Simulation summary

Calculations on a Zr dopant on an Al site (Zr$_{\mathrm{Al}}$) in AlSb (q = +1) with r²SCAN yield a Zr-Sb bond length (4 nearest Sb atoms) of 2.81 angstrom and a stretching force constant between zirconium and each of its 4 nearest antimony atoms of 6.7 eV/Å².